Within r²SCAN, orthorhombic YMgCrS₄ in Imma is found to have a mean atomic volume of 21.7 Å3/atom.

Within r²SCAN+rVV10, AsSe2 in C2 is found to have an effective hole mass parallel to b of 0.32 m_0, a hole mass along the a-axis of 0.39 m_0 and a hole effective mass perpendicular to the ab plane of 6.8 m_0.

Within r²SCAN+rVV10, monoclinic C₉H₁₃ClO₄ in P2₁ is found to have an average net Bader charge per C atom of 0.35 e, an average net Bader charge per H atom of 0.15 e, an average net Bader charge per O atom of -1.19 e and an average net Bader charge per Cl atom of -0.33 e.

Within r²SCAN+rVV10, Na3PaI2Cl6 in C2/m is found to have a hole effective mass at 17° from the normal to the bc plane of 9.3 m_0, an effective hole mass parallel to b of 17 m_0 and a hole effective mass at 17 degrees from the crystallographic c direction of 30 m_0.

Within r²SCAN, Ca3In2 in C2/c is found to have a NN In–In separation of 2.89 Å and a minimum calcium–indium bond distance d_min of 3.22 Å.

Within r²SCAN, cubic La₂Pd₂O₇ in Fd3̄m is found to have a compression modulus of 178 GPa.

Within r²SCAN, tetragonal RuIr₆Cu in P4/mmm is found to have an average net Bader charge per Ru atom of 0.44 e, an average net Bader charge per Ir atom of -0.14 e and an average net Bader charge per Cu atom of 0.41 e.

C20H14BN in P21 was studied in r²SCAN+rVV10, where its average net Bader charge per C atom equals -0.06 e, its average net Bader charge per H atom equals 0.05 e, its average net Bader charge per B atom equals 2.10 e and its average net Bader charge per N atom equals -1.57 e.

Ca2IrAgN in P4/mmm was studied in r²SCAN, where its Ca-site V_zz equals -3.66 ×10²¹ V/m², its calcium electric field gradient (EFG) asymmetry parameter equals 0.63, its magnitude of e²qQ/h at the Ca site equals 3.61 MHz, its highest nuclear quadrupole resonance frequency of calcium equals 0.742 MHz, its Ag-site V_zz equals -3.54 ×10²¹ V/m² and its silver electric field gradient (EFG) asymmetry parameter equals 0.00.

Within r²SCAN+rVV10, triclinic C₁₅H₁₇N₅O₂ in P1̄ is found to have an average atomic basin volume of carbon from Bader analysis of 9.0 Å3, an average atomic basin volume of hydrogen from Bader analysis of 6.6 Å3, an average atomic basin volume of oxygen from Bader analysis of 15.1 Å3 and an average atomic basin volume of nitrogen from Bader analysis of 12.9 Å3.

Within r²SCAN+rVV10, NaI·2H2O in P-1 is found to have an effective mass m_n* for electrons 13° away from the a axis of 0.36 m_0, an electron effective mass m_e* at 8° from the (001) normal of 0.40 m_0 and a conduction-band effective mass at 13° to the b direction of 0.44 m_0.

Within r²SCAN, trigonal BaSrHg₂Pb₂ in P3m1 is found to have a minimum mercury–lead bond distance d_min of 3.01 Å, a minimum strontium–mercury bond distance d_min of 3.35 Å and a minimum barium–lead bond distance d_min of 3.51 Å.

Within r²SCAN, orthorhombic Na₂Eu(CO₃)F₃ in Pbca is found to have an E_above_hull of 0.0 meV per atom, a cohesive energy of 5.07 eV atom⁻¹ and a crystallographic density D_x of 4.19 g cm⁻³.

Within r²SCAN, rhombohedral CuVS₂ in R3m is found to have an average atomic basin volume of copper from Bader analysis of 12.9 Å3, an average atomic basin volume of vanadium from Bader analysis of 9.8 Å3 and an average atomic basin volume of sulfur from Bader analysis of 19.4 Å3.

orthorhombic PdAu₆Sn in Amm2 was studied in r²SCAN, where its imaginary part of the dielectric constant due to interband transitions at 0.5 eV equals 82, its imaginary part of the dielectric constant due to interband transitions at 0.75 eV equals 54, its imaginary part of the dielectric constant due to interband transitions at 1 eV equals 55, its imaginary part of the dielectric constant due to interband transitions at 1.25 eV equals 30, its imaginary part of the dielectric constant due to interband transitions at 1.5 eV equals 20 and its imaginary part of the dielectric constant due to interband transitions at 2 eV equals 14.

Within r²SCAN, hexagonal Na₂Ta₂(P₂O₇)₃ in P6₃/m is found to have an average net Bader charge per Na atom of 0.90 e, an average net Bader charge per Ta atom of 3.18 e, an average net Bader charge per P atom of 3.89 e and an average net Bader charge per O atom of -1.50 e.

Within r²SCAN, tetragonal BaAgSF in P4/nmm is found to have a B/G of 2.18, a longitudinal wave velocity of 4.01 km s⁻¹, a transverse sound velocity of 2.14 km s⁻¹, a mean sound velocity v_m of 2.39 km s⁻¹, a Debye temperature T_D of 258 K and a κ_min of 0.60 W/m·K.

Within r²SCAN, tetragonal VNi₁₂Al₃ in P4/mmm is found to have a density of states at the Fermi energy of 0.52 per eV per atom.

Within r²SCAN, orthorhombic Y₂CoPtAl₄ in Amm2 is found to have an imaginary part of the dielectric constant due to interband transitions at 3 eV of 11 and an imaginary part of the dielectric constant due to interband transitions at 5 eV of 8.1.

Within r²SCAN, orthorhombic CaGa in Cmcm is found to have a Ca-3d N(E_F) per eV per Ca atom of 0.33, a Ga-4s N(E_F) per eV per Ga atom of 0.020 and a Ga-4p N(E_F) per eV per Ga atom of 0.50.

orthorhombic RbFeF₄ (rubidium tetrafluoroferrate(III)) in Pmmn was studied in r²SCAN+U, where its effective hole mass parallel to b equals 5.7 m_0, its hole mass along the a-axis equals 8.5 m_0 and its effective mass of holes in the c direction equals 22 m_0.

Within r²SCAN, monoclinic MnFeCo₂Ga₄ in C2/m is found to have a n(Ga 4s) per atom summed over filled states of 1.1, an occupied Ga 4s band center relative to the Fermi level of -7.74 eV, a n(Ga 4p) per atom summed over filled states of 2.5 and an occupied Ga 4p band center relative to the Fermi level of -4.49 eV.

tetragonal LaSnTe in P4/nmm was studied in r²SCAN+rVV10, where its Fermi-level DOS including spin-orbit effects equals 0.59 per eV per atom.

Ta2RhPt in I4/mmm was studied in r²SCAN, where its abs. cross section per particle volume (small sphere in water, 400–700 nm) equals 12 μm²/μm³ and its abs. cross section per particle volume (small sphere in water, 700–1350 nm) equals 5.7 μm²/μm³.